Ca2TeCl2 (P-3m1) / LDA (VWN) / CBM effective mass 0.53 m0
ordered MgHf0.5Ti0.5N2 (P1) / GGA-PBEsol (remark: doubtful: the cells may differ in a second way, such as a distortion that only some of them made, so their differences needn't come from the stated change) / CBM effective mass 0.43 m0
ordered PbCdS0.5Se1.5 (Cm) / GLLB-SC (remark: doubtful) / CBM effective mass 0.22 m0
Ba2PbTe3 (P-3m1), ε_biax = +2% in the (0001) plane / TPSS / CBM effective mass 0.27 m0
SrPdBr6 (R-3) / GLLB-SC / CBM effective mass 2.28 m0
C6H8N8O8 (C2/m), pressure: 4.5 GPa / HSE06+D3 / CBM effective mass 1.24 m0
AlN (F-43m), pressure: 3 GPa / vdW-DF-cx / CBM effective mass 0.37 m0
C30H18 (P21/c) / r²SCAN+rVV10 (remark: doubtful) / CBM effective mass 2.60 m0
YInSe3 (R3m) / r²SCAN+D3(BJ) / CBM effective mass 0.19 m0
C10H8N2Te2 (P21/c) / LDA / CBM effective mass 1.76 m0
demicheleite-(I) (BiSI) / AM05 / CBM effective mass 0.32 m0
ordered Cs2AgAs0.5P0.5 (Amm2) / mTASK (remark: doubtful) / CBM effective mass 0.56 m0
H2Ca2O3 (P-3m1), +1.6% strain applied along the [11-20] axis / HLE17 / CBM effective mass 0.61 m0
ordered Ga0.75Al0.25Se0.625S0.375 (P3m1) / r²SCAN+D3(BJ) / CBM effective mass 0.67 m0
SnTiO3 (I4/m) / r²SCAN / CBM effective mass 1.08 m0
ZrMnO4 (P21/c) / r²SCAN (remark: doubtful) / CBM effective mass 0.66 m0